DFT results

DFT (r2SCAN) predicts that tetragonal lutetium nickel antimonide Lu5Ni2Sb in I4/mcm has a formation energy of -0.56 eV/atom.